DFT results

- GaN, phosphorus–manganese complex (P_N–Mn_Ga), charge +2, spin 1, about C3v symmetry, nucleus: Ga with 4 N at 1.92 to 2.04 Å, 3.25 Å from the atom with the most spin, mean of 6 alike: HSE06 (remark: the isotropic part lacks core polarization) isotropic ⁶⁹Ga hyperfine coupling a 27.4 MHz, axial ⁶⁹Ga hyperfine coupling b (A∥ = a + 2b) 1.07 MHz
- monoclinic Ga2O3, molybdenum on the gallium site, charge +1, spin 1, on the Ga site with 6 O at a mean 2.00 Å, about C1 symmetry, nucleus: Ga with 4 O at 1.83 to 1.85 Å, 3.38 Å from the atom with the most spin: DD-PBE0 on HSE06 geometries (remark: the isotropic part lacks core polarization) isotropic ⁶⁹Ga hyperfine coupling a 29.1 MHz, axial ⁶⁹Ga hyperfine coupling b (A∥ = a + 2b) 1.49 MHz